Computed values

[DFT (r2SCAN)] (110) NbAl3 surface (space group I4/mmm, #139), tI8 D0_22, 16.3 Å non-symmetric slab relaxed in 1×1, planes at the cut 1.35 Å apart, Al top layer on one side and Nb,Al on the other, mixed side, Al at z = −1.30 Å from the topmost atom (remark: r2SCAN probably overstates the clean faces' magnetism): vertical shift from the bulk lattice site (positive towards the vacuum) = 0.10 Å, in-plane displacement from the bulk position = 0.00 Å, Bader charge = 0.35 e, nearest-neighbor Al-Al distance = 2.71 Å
[DFT (r2SCAN)] TiB2 (space group P6/mmm), (10-11) surface, AlB2-type structure, 16.3 Å slab, relaxed in the 1×1 cell, cut between atomic planes 1.36 Å apart, with B outermost on both sides, for the B atom 0.47 Å below the outermost atom: vertical shift from the bulk lattice site (positive towards the vacuum) = 0.12 Å, in-plane displacement from the bulk position = 0.02 Å, Bader charge = -0.60 e, nearest-neighbor B-B distance = 1.704 Å
[DFT (r2SCAN)] (11-21) Si3N4 surface (space group P63/m, #176), β-Si3N4-type structure, 13.8 Å slab, relaxed in the 1×1 cell, a corrugated cut whose sides interlock by 0.52 Å, with Si outermost on both sides, for the outermost N atom (remark: a lower structure may be missing; may depend on the slab's thickness): vertical shift from the bulk lattice site (positive towards the vacuum) = 0.21 Å, in-plane displacement from the bulk position = 0.15 Å, Bader charge = -2.28 e, closest N-Si contact = 1.681 Å
[DFT (r2SCAN)] (100) SiC surface (space group F-43m, #216), relaxed 1×1 slab with Si and C terminations, thickness 19.6 Å, interlayer spacing at the cut 1.09 Å, Si-terminated side, C at a depth of 1.11 Å from the outermost atom (remark: may depend on the slab's thickness): vertical shift from the bulk lattice site (positive towards the vacuum) = -0.01 Å, in-plane displacement from the bulk position = 0.00 Å, Bader charge = -2.72 e, closest C-Si contact = 1.879 Å
[DFT (r2SCAN)] (10-10) Zr surface (space group P63/mmc, #194), bulk cleaved between atomic layers separated by 1.87 Å, 16.9 Å slab, 1×1 in-plane cell, outermost Zr after relaxation (remark: r2SCAN probably overstates the clean faces' magnetism): vertical shift from the bulk lattice site (positive towards the vacuum) = -0.12 Å, in-plane displacement from the bulk position = 0.00 Å, nearest-neighbor Zr-Zr distance = 3.148 Å, local magnetic moment = 0.21 Bohr magnetons
[DFT (r2SCAN)] (211) CoAl surface (space group Pm-3m, #221), Co atom 1.12 Å beneath the outermost atom of a relaxed 1×1 slab, Co–Al-terminated on both sides, thickness 16.1 Å, interlayer spacing 1.15 Å at the cleavage plane: vertical shift from the bulk lattice site (positive towards the vacuum) = 0.02 Å, in-plane displacement from the bulk position = 0.01 Å, Bader charge = -1.76 e, closest Co-Al contact = 2.429 Å
[DFT (r2SCAN)] (110) CdS surface (space group F-43m, #216), Cd atom 0.60 Å beneath the outermost atom of a relaxed 1×1 slab, Cd–S-terminated on both sides, thickness 18.7 Å, interlayer spacing 2.08 Å at the cleavage plane: vertical shift from the bulk lattice site (positive towards the vacuum) = -0.46 Å, in-plane displacement from the bulk position = 0.41 Å, Bader charge = 0.87 e, closest Cd-S contact = 2.461 Å
[DFT (r2SCAN)] (110) TaN surface (space group Fm-3m, #225), 15.5 Å slab, relaxed in a 1×1 cell, cleaved through a shared atomic plane, Ta-terminated face (opposite face N-terminated), Ta atom 1.38 Å below the topmost atom (remark: in r2SCAN the structure is unstable, or nearly so, even before it's strained; may depend on the slab's thickness; r2SCAN probably overstates the clean faces' magnetism; the clean faces are a reconstruction, which may need heat to form; the slab may have begun to change phase, so it may depend on the thickness; the slab has begun to turn into another phase): vertical shift from the bulk lattice site (positive towards the vacuum) = 0.00 Å, in-plane displacement from the bulk position = 0.20 Å, Bader charge = 1.40 e, closest Ta-N contact = 2.076 Å
[DFT (r2SCAN)] ZnTe (space group F-43m), (110) surface, 19.5 Å slab, relaxed in the 1×1 cell, cut between atomic planes 2.16 Å apart, with Zn and Te outermost on both sides, for the outermost Te atom: vertical shift from the bulk lattice site (positive towards the vacuum) = 0.20 Å, in-plane displacement from the bulk position = 0.12 Å, Bader charge = -0.55 e, closest Te-Zn contact = 2.585 Å
[DFT (r2SCAN)] (110) NiSi surface (space group Pnma, #62), MnP prototype, axis choice b < a < c, 16.8-Å slab relaxed in a 1×1 surface cell, corrugated cleavage surface whose halves interlock by 0.40 Å, Si termination on each side, Si at a depth of 1.07 Å below the outermost atom: vertical shift from the bulk lattice site (positive towards the vacuum) = 0.03 Å, in-plane displacement from the bulk position = 0.17 Å, Bader charge = 0.66 e, closest Si-Ni contact = 2.197 Å
[DFT (r2SCAN)] MgO (space group Fm-3m), (111) surface, 17.0 Å slab, relaxed in the 1×1 cell, cut between atomic planes 1.21 Å apart, with O outermost on one side and Mg on the other, on the side cut with O outermost, for the outermost O atom (remark: may depend on the slab's thickness): vertical shift from the bulk lattice site (positive towards the vacuum) = -0.29 Å, in-plane displacement from the bulk position = 0.00 Å, Bader charge = -0.92 e, closest O-Mg contact = 1.926 Å, local magnetic moment = 0.71 Bohr magnetons
[DFT (PBEsol)] Al (space group Fm-3m, #225), kink in the close-packed type-B ledge, whose riser is a triangular microfacet, on the (111) surface, Al atom with coordination number 8 (cutoff 3.41 Å) on the unreconstructed (13 15 7) vicinal surface, kink spacing 9.9 Å, terrace width 8.2 Å: atomic shift from the bulk-truncated position perpendicular to the vicinal plane (positive toward the vacuum) = 0.01 Å, average bond length change relative to bulk = -0.1 %